First-principles data

Crystal  Space group  Method  Result
CrGaIn2O6  R3  r2SCAN+U  gap slope with pressure 7.2 meV/GPa; calculated gap slope with log volume -1.35 eV; calculated least direct gap slope with log volume -2.24 eV; log moment slope with log volume 0.16; hydrostatic bulk modulus 188 GPa
AgGaTeS  Cc  r2SCAN+rVV10  elastic constant (C46) -2.3 GPa
GeNSr  P4/nmm  r²SCAN  field gradient Vzz (Sr) 2.56 ×10²¹ V/m²; field gradient's asymmetry (Sr) 0.00; quadrupole coupling size (Sr) 18.9 MHz; highest NQR line (Sr) 3.14 MHz; field gradient Vzz (Ge) -19.4 ×10²¹ V/m²; field gradient's asymmetry (Ge) 0.00
CuGa3La  I4mm  r²SCAN  unscreened plasma energy of free electrons 4.72 eV; least unscreened plasma energy over polarisations 4.03 eV; lowest plasmon 13.57 eV; plasmonic quality −ε1/ε2 at 633 nm 0.12; sunlight absorbed by an opaque piece 39 %; daylight through a 10 nm film 19 %
Mg3SrZn3  P6_3/m  r²SCAN  plasma frequency 4.12 eV; rms Fermi velocity 5.22 ×10⁵ m/s; resistivity times mean free path 16.9 ×10⁻¹⁶ Ω m²; lowest plasma frequency 3.99 eV; highest plasma frequency 4.19 eV; resistivity times mean free path along best axis 16.6 ×10⁻¹⁶ Ω m²
La4Mg3In  R-3m  r²SCAN  states at the Fermi level 1.14 per eV per atom
Ba2O6SbSr  R-3  HSE  calculated band gap 0.5 eV
Bi4CaLa2Sc  P2/m  r2SCAN+rVV10  states at Fermi level with spin-orbit coupling 0.40 per eV per atom